Simulation summary

r2SCAN with HSE06 band edges run on ZrC deposited on BeTe(110) (remark: this method failed a lab check: a barrier's change between two contacts on one III–V crystal; this method failed a lab check: a barrier's change between two nitrides or other such compounds on Si or Ge) finished: E_c − E_F at the interface = 1.86 eV, E_F − E_v at the interface = 0.547 eV
r2SCAN run on PtRu/amorphous HfSiO4 (remark: a learned potential made the glass) finished: work function Φ of the detached electrode = 5.00 eV, unrelaxed W_sep = 0.891 J/m2
r2SCAN+rVV10 run on CdS(10-10) [P63mc] grown on MoTe2(0001) [P63/mmc] finished: interfacial work of separation = 0.280 J/m2, shortest nearest-neighbour distance across the interface = 3.38 Å, dipole-induced potential shift at the interface = 0.430 eV
r2SCAN+rVV10 with HSE06 band edges run on BaNb7O9(001) [P4/mmm]/MgO(100) [Fm-3m] interface (remark: this method failed a lab check: a barrier's change between two metals on one substrate) finished: E_c − E_F at the interface = 3.19 eV, E_F − E_v at the interface = 3.51 eV
r2SCAN+rVV10 with HSE06 band edges run on CdCl2(0001) [R-3m]/ZnSe(111)B [F-43m] interface, lattice match 2 finished: valence band offset ΔE_v (positive if lower in ZnSe) = -3.63 eV, conduction band offset ΔE_c (positive if lower in ZnSe) = -1.11 eV
r2SCAN+rVV10 run on Fm-3m TaC(100) on R-3m LiPb(11-20), fit 2 finished: interfacial work of separation = 1.12 J/m2, shortest nearest-neighbour distance across the interface = 2.21 Å, contact potential difference V_CPD = -0.205 eV
r2SCAN+rVV10 run on MnIr(112) [P4/mmm] grown on SrTiO3(110) [Pm-3m] finished: shortest nearest-neighbour distance across the interface = 1.83 Å, dipole-induced potential shift at the interface = 0.0661 eV
r2SCAN run on trigonal Ti4Ta9V5Ge6C12 (P3m1, No. 156) finished: volume per atom = 12.3 Å3/atom
r2SCAN+rVV10 run on Pb(100) [Fm-3m] grown on ZnS(110) [F-43m], lattice match 2 finished: shortest nearest-neighbour distance across the interface = 2.88 Å, dipole-induced potential shift at the interface = -0.887 eV
r2SCAN run on Pt3Sb/amorphous SiO2 (remark: a learned potential made the glass) finished: WF_eff = 4.75 eV, work function Φ of the detached electrode = 4.70 eV, unrelaxed W_sep = 0.057 J/m2
r2SCAN+rVV10 run on GaP(110) [F-43m] grown on La2Zr2O7(110) [Fd-3m] finished: interfacial work of separation = 0.888 J/m2, shortest nearest-neighbour distance across the interface = 1.92 Å, dipole-induced potential shift at the interface = 1.79 eV
r2SCAN+rVV10 run on Fm-3m LiH(100) on R-3m LaCuO2(01-12) finished: interfacial work of separation = 0.538 J/m2, shortest nearest-neighbour distance across the interface = 2.00 Å, dipole-induced potential shift at the interface = 0.223 eV
r2SCAN+rVV10 run on V(110) on ZrN(110) (rock salt structure) finished: interfacial work of separation = 4.33 J/m2, work of adhesion (limited to the metal's work of cohesion) = 4.33 J/m2, equilibrium contact angle = 61.3 deg, interlayer distance at the interface = 1.88 Å
r2SCAN+rVV10 run on P-3m1 Co2AlSi2(01-11) on Fm-3m MgO(100) finished: shortest nearest-neighbour distance across the interface = 1.84 Å, dipole-induced potential shift at the interface = 2.47 eV
r2SCAN+rVV10 with HSE06 band edges run on LiF(100) [Fm-3m]/P2O5(100) [Pnma] interface finished: valence band offset ΔE_v (positive if lower in P2O5) = 1.75 eV, conduction band offset ΔE_c (positive if lower in P2O5) = 5.99 eV
r2SCAN+rVV10 with HSE06 band edges run on CaS(100) [Fm-3m]/KErS2(0001) [R-3m] interface (remark: 4f levels left out) finished: valence band offset ΔE_v (positive if lower in KErS2) = -2.78 eV, conduction band offset ΔE_c (positive if lower in KErS2) = -2.58 eV